DFT results

r²SCAN+rVV10 run on ordered PtSSe0.5Te0.5 (P2/m), neutral platinum-on-tellurium antisite, 24-atom supercell finished: average DOS within approximately ±0.4 eV of the Fermi level = 0.115 states/eV per atom
DFT (PBEsol) run on Ba2SrMgO (P4/mmm), potassium substituting for barium, 1/12 substitution finished: average DOS within approximately ±0.4 eV of the Fermi level = 0.764 states/eV per atom
DFT (PBEsol) run on LiBa3Ru2O9 (P-3m1), neutral oxygen vacancy (next to 2 Ru), 30-atom supercell finished: average DOS within approximately ±0.4 eV of the Fermi level = 0.600 states/eV per atom
optPBE-vdW run on Y5Co2Pt (Fmmm), Ni substituting for Co, 1 in 8 finished: average DOS within approximately ±0.4 eV of the Fermi level = 0.953 states/eV per atom
DFT-LDA run on Ta4AlSi (P4/mcc), neutral boron interstitial, 24-atom supercell finished: average DOS within approximately ±0.4 eV of the Fermi level = 0.576 states/eV per atom
r2SCAN meta-GGA run on AgCu2AlS4 (I-42m), nickel substituting for aluminum, 1/4 substitution finished: average DOS within approximately ±0.4 eV of the Fermi level = 0.639 states/eV per atom
HSE06 hybrid DFT run on NbIr (Pmma), Mo substituting for Nb (site 2 of 2), 1 in 12 (remark: doubtful: the cell isn't fully relaxed) finished: average DOS within approximately ±0.4 eV of the Fermi level = 0.368 states/eV per atom
TM run on BaPt2Cd4 (P4_2/mnm) finished: average DOS within approximately ±0.4 eV of the Fermi level = 0.377 states/eV per atom
DFT (PBEsol) run on SRO (C222_1), lead substituting for strontium (10-fold site), 1/8 substitution finished: average DOS within approximately ±0.4 eV of the Fermi level = 0.600 states/eV per atom
r²SCAN+D3(BJ)-ATM run on Hf2Pt9Ga (P4/mmm) finished: average DOS within approximately ±0.4 eV of the Fermi level = 0.359 states/eV per atom
v2-sregTM run on SrRh2Ga2 (Cmme), silicon substituting for gallium (4-fold site), 1/12 substitution finished: average DOS within approximately ±0.4 eV of the Fermi level = 0.419 states/eV per atom
DFT (PBEsol) run on CrMnPd6 (P4/mmm), Cu substituting for Mn, 1 in 4 finished: average DOS within approximately ±0.4 eV of the Fermi level = 1.194 states/eV per atom, spin polarization around the Fermi energy = 33.23 %, total spin magnetic moment of the cell = 22.21 μ_B, maximum local spin moment = 3.895 μ_B